First-principles data

(11-20)-oriented Zn3HgS4 surface (space group P3m1), 3.9 Å thick film by HSE06 → surface energy 0.3 J/m2
Cs3Bi3S3Te2Se (space group Cm) by MACE-MPA-0 (machine-learned potential) → transverse speed of sound in a polycrystal 1.599 km/s, elastic Debye temperature 161.3 K
Ti2Rh (space group I4/mmm), (001) surface, 4.8 Å film by HSEsol → density of states within about 0.2 eV of the Fermi level 0.997 states/eV per atom
InYMg (space group P-62m), Zn replacing Mg (Zn_{Mg}), 16.7% Zn substitution by LDA → density of states within about 0.4 eV of the Fermi level 0.315 states/eV per atom
Pd3CaSi2 (space group Imm2), Ge replacing Si (Ge_{Si}) (site 2 of 2), 1/12 substitution by BEEF-vdW → density of states within about 0.4 eV of the Fermi level 0.376 states/eV per atom
(010)-oriented Cd3S2Te surface (space group Imm2), 12.8 Å thick film by HSE06 → ionization energy 5.7 eV
Y2PdAuAl4 (space group Amm2), neutral Y vacancy (next to 10 Al, 2 Au, 3 Pd and 2 Y), 32-atom cell, from the pure elements by TPSS (remark: doubtful: it includes the strain energy of another functional's geometry) → formation energy 3.4 eV
Cu3AuCa2Ge4 (space group P-4m2), neutral Ca vacancy (V_{Ca}), supercell of 30 atoms by r²SCAN → mean outward shift of the defect site's first shell of neighbours -0.016 Å, largest shift of a host atom 0.060 Å
Sn5Pd (space group Fmmm), Zn replacing Pd (Zn_{Pd}), 1/4 substitution by BEEF-vdW → density of states within about 0.4 eV of the Fermi level 0.447 states/eV per atom
IrRh7 (space group Fm-3m), Co substituting for Ir, 1 in 4 by PBEsol → lattice constant a 7.554 Å, mean distance from the doped site to its 12 nearest neighbours 2.658 Å, change in volume per atom -0.701 %
lutetium oxybromide, free-standing 2D crystal by r²SCAN → lattice constant a 3.744 Å, height between the outermost atoms 6.574 Å
Ag3Y3Si2Ge (space group P-62m) by MACE-MPA-0 (machine-learned potential) → bulk modulus 87 GPa
Ga2MnTiY2B (space group Cm) by LDA (remark: doubtful: it includes the strain energy of another functional's geometry) → formation energy -0.3 eV/atom
BiIn10Au4 (space group P-1) by TASK → density of states within about 0.4 eV of the Fermi level 0.315 states/eV per atom
Al3Zr12Sc (space group P4/mmm), neutral Zr vacancy (V_{Zr}) (site 1 of 5), supercell of 32 atoms by r²SCAN → density of states within about 0.4 eV of the Fermi level 1.041 states/eV per atom
PdNiGe2 (space group P21/m), (010) surface, 5.3 Å film by r²SCAN → work function 4.5 eV
(11-20)-oriented AlFeCu2O4 surface (space group P-3m1), 5.6 Å thick film by rigid-ion Morse (force field) → surface energy 1.6 J/m2
Sc4P3Te (space group P63/mmc), Ta replacing Sc (Ta_{Sc}) (3-fold site), 12.5% Ta substitution by PBEsol → density of states within about 0.4 eV of the Fermi level 0.328 states/eV per atom
ZrHf5S3 (space group R3) by PBEsol → density of states within about 0.4 eV of the Fermi level 0.369 states/eV per atom, shear modulus (Hill average) 59.26 GPa, Young's modulus (Hill average) 156.1 GPa, highest zone-centre vibration of the computed cell 368.5 cm⁻¹, energy of mixing from Zr2S and Hf2S in the P-3m1 structure 0.407 meV/atom, Poisson's ratio (Hill average) 0.317
SnHgCu2S2Se2 (space group C2), Br replacing S (Br_{S}), 1/8 substitution by HSE06 → substitution energy 0.7 eV
Cd5SSe4 (space group I-4), neutral Cu interstitial defect (Cu_{i}), 30-atom host supercell, chemical potentials taken from the elemental phases by r²SCAN → formation energy 2.0 eV
CuCo3LaC (space group P6/mmm), Ge replacing C (Ge_{C}), 1/6 substitution by r²SCAN → substitution energy 1.8 eV
AsP3 (space group R3m) by r²SCAN+D3(BJ) → density of states within about 0.4 eV of the Fermi level 0.151 states/eV per atom
Mg6Si2N (space group Fm-3m), Sn substituting for Mg, 1 in 48 by PBEsol (remark: doubtful) → substitution energy 0.8 eV
Zn2HgSSe2 (space group P3m1), Li replacing Hg (Li_{Hg}), 1/4 substitution by r²SCAN (remark: doubtful: the moment doesn't fit the electron count, so bands are partly filled on this k-mesh) → net spin moment of the cell 0.556 μB, largest spin moment on one atom 0.125 μB
Pt2LuSi2 (space group P4/nmm), neutral interstitial Lu (Lu_{i}), 30-atom host supercell, chemical potentials taken from the elemental phases by r²SCAN (remark: doubtful) → formation energy 3.0 eV
Ti3Nb2Ru5 (space group P-1) by r²SCAN → lattice constant a 3.085 Å, lattice constant b 6.932 Å, lattice constant c 6.987 Å
RbTe (space group P-62m) by r²SCAN → formation energy -1.0 eV/atom
InAgBa4 (space group P4/mmm), Cu replacing Ag (Cu_{Ag}), 1/4 substitution by PET-OMAD-S (machine-learned potential) → substitution energy 0.6 eV
(11-20)-oriented ZnKP surface (space group P-6m2), 10.1 Å thick film by PET-OMat-S (machine-learned potential) → surface energy 0.5 J/m2
Al3Ag2 (space group R-3m) by r²SCAN+D4 → density of states within about 0.2 eV of the Fermi level 0.311 states/eV per atom
Al2S2ClBr (space group Cm), N replacing S (N_{S}) (site 2 of 2), 1/12 substitution by LDA → net spin moment of the cell 0.997 μB, largest spin moment on one atom 0.644 μB